cubic cesium potassium rhodium fluoride (Cs<sub>2</sub>KRhF<sub>6</sub>) (space group Fm-3m) | r2SCAN-L | calculated VBM–CBM gap: 2.38 eV
BeZn3Se2Te2 (space group Pmm2) | DFT (LDA) | calculated min. direct gap: 1.209 eV
WZ indium monoarsenide, ε_[0001] = +1.6%, uniaxial | PET-MAD-S 1.6+D3(BJ) (machine-learned potential) | lowest zone-centre optic mode frequency (negative when imaginary): 49.01 cm-1
zinc-blende BeSe (space group F-43m), +2.4% biaxial strain in the (111) plane, other dimensions held | evGW0@r2SCAN | calculated min. direct gap: 5.617 eV; vs measured: unstrained BeSe (zincblende, F-43m): smallest direct gap 5.5 eV (direct gap at zone centre)
rhombohedral gallium aluminum nitride (Ga<sub>6</sub>AlN<sub>7</sub>) (space group R3m) | DFT (r2SCAN) | harmonic average of the effective mass of holes over crystal directions: 0.496 m_0
trigonal TiSi<sub>2</sub>C<sub>3</sub> (space group P3m1), under an applied pressure of 15 GPa | DFT (r2SCAN) | volume strain ε<sub>V</sub>: -6.322 %
hexagonal Li<sub>2</sub>Cu<sub>2</sub>SeTe (space group P-6m2) | DFT-PBEsol | calculated VBM–CBM gap: 0.00 eV
CsK2Ag2H5 (space group C2/m), on the lattice of CsK2Na2H5 | DFT (r2SCAN) | lowest zone-centre optic mode frequency (negative when imaginary): -39.51 cm-1
trigonal Ta<sub>2</sub>W<sub>3</sub>CN<sub>4</sub> (space group P3m1) | MACE-MPA-0 (machine-learned potential) | heat of formation: -0.49 eV per atom
trigonal CdMg<sub>5</sub>S<sub>5</sub>Se (space group P3m1) | r2SCAN-L | m<sub>e</sub>*: 0.31 m_0
BaCo2GeP (space group I4mm) | OFR2 (remark: doubtful: it includes the strain energy of another functional's geometry) | heat of formation: -0.68 eV per atom
rhombohedral Ta-Mn-Be compound Ta<sub>2</sub>Mn<sub>3</sub>Be (space group R-3m) | hybrid DFT (HSE06) | N(E) within ~0.2 eV of E<sub>F</sub>: 0.602 states/eV per atom | modulus of rigidity (Hill average): 82.45 GPa | isotropic Young's modulus in the Voigt–Reuss–Hill (VRH) scheme: 223.7 GPa | single-crystal elastic constant C11: 398.1 GPa | single-crystal elastic constant C12: 246.8 GPa | single-crystal elastic constant C13: 166.4 GPa